[DFT-HSE06] BaCo2P4O14 (P-1): electronic permittivity = 3.18, refractive index = 1.78, birefringence = 0.075, reflectance below the gap = 0.079, electronic polarisability = 28.1 Å³ per formula unit
[DFT-r2SCAN] Ti3Ca2O8 (C2/m): electronic permittivity = 4.45, ionic permittivity = 40.4, refractive index = 2.11, birefringence = 0.324, reflectance below the gap = 0.127, electronic polarisability = 20.4 Å³ per formula unit
[DFT-r2SCAN] Ta6Sr3Si4O26 (P-62m): electronic permittivity = 3.77, ionic permittivity = 40.2, refractive index = 1.94, birefringence = 0.158, reflectance below the gap = 0.102, electronic polarisability = 60.4 Å³ per formula unit
[r2SCAN and r2SCAN+rVV10] MgBa2P2 (Cmc21): electronic permittivity = 7.56, ionic permittivity = 8.00, refractive index = 2.75, birefringence = 0.113, reflectance below the gap = 0.218, electronic polarisability = 24.7 Å³ per formula unit
[DFT-HSE06] WHfMgO6 (P42nm): electronic permittivity = 4.41, refractive index = 2.10, birefringence = 0.074, reflectance below the gap = 0.126, electronic polarisability = 13.2 Å³ per formula unit
[DFT-HSE06] Al5La3O12 (Ia-3d): electronic permittivity = 3.43, refractive index = 1.85, birefringence = 0.000, reflectance below the gap = 0.089, electronic polarisability = 25.5 Å³ per formula unit
[DFT-HSE06] C2H2O4Pb (P212121): electronic permittivity = 3.23, refractive index = 1.80, birefringence = 0.064, reflectance below the gap = 0.081, electronic polarisability = 10.5 Å³ per formula unit
[DFT-r2SCAN] WBi6O12 (R-3): electronic permittivity = 6.03, ionic permittivity = 45.0, refractive index = 2.45, birefringence = 0.010, reflectance below the gap = 0.177, electronic polarisability = 44.0 Å³ per formula unit
[DFT-r2SCAN] K3B6O10Cl (R3m): electronic permittivity = 2.41, ionic permittivity = 3.07, refractive index = 1.55, birefringence = 0.047, reflectance below the gap = 0.047, electronic polarisability = 19.8 Å³ per formula unit [observed: size of the birefringence = 0.0464 (single crystal, at 1064 nm, minimum deviation)]
[DFT-HSE06] GaZnON (Pmc21): electronic permittivity = 4.51, refractive index = 2.12, birefringence = 0.038, reflectance below the gap = 0.129, electronic polarisability = 6.02 Å³ per formula unit
[DFT-HSE06] Sr3GeO5 (P-43m): electronic permittivity = 3.07, refractive index = 1.75, birefringence = 0.000, reflectance below the gap = 0.075, electronic polarisability = 14.5 Å³ per formula unit
[DFT-HSE06] BaSb2Xe5F22 (Fmmm): electronic permittivity = 2.21, refractive index = 1.49, birefringence = 0.117, reflectance below the gap = 0.038, electronic polarisability = 39.7 Å³ per formula unit
[DFT-HSE06] Sr2BN2Br (R-3m): electronic permittivity = 3.27, refractive index = 1.81, birefringence = 0.088, reflectance below the gap = 0.083, electronic polarisability = 13.4 Å³ per formula unit
[DFT-HSE06] alpha-B2O3: electronic permittivity = 2.64, refractive index = 1.62, birefringence = 0.019, reflectance below the gap = 0.056, electronic polarisability = 3.86 Å³ per formula unit [observed: refractive index = 1.648 (hexagonal, at 589 nm), size of the birefringence = 0.033 (hexagonal)]
[DFT-HSE06] RhSbO4 (I41md): electronic permittivity = 5.40, refractive index = 2.32, birefringence = 0.220, reflectance below the gap = 0.159, electronic polarisability = 9.52 Å³ per formula unit
[DFT-HSE06] SnTaNbO6 (Cm): electronic permittivity = 4.48, refractive index = 2.12, birefringence = 0.209, reflectance below the gap = 0.128, electronic polarisability = 17.1 Å³ per formula unit